First-principles data

Q: What does vdW-DF3-opt1 give for AlAuTa2 (I4/mmm, No. 139) (remark: doubtful: it includes the strain energy of another functional's geometry)?
A: The enthalpy of formation is -0.24 eV per atom.

Task: estimate the DFT (PBEsol) result for Pd7Pb8 (P2/m).
Answer: volume 21.6 Å³ per atom

Task: estimate the PET-OMat-S (machine-learned potential) result for the SnPbSTe(010) surface (Cm, No. 8) (10.7 Å film).
Answer: surface energy per unit area 0.27 J/m²

Q: What does DFT (r2SCAN) give for Ag8CaSr3 (C2, No. 5)?
A: The DOS near EF (about ±0.4 eV) is 0.376 states/eV per atom and the enthalpy of mixing ΔH_mix from the Imma end members CaAg2 and SrAg2 is 4.442 meV/atom.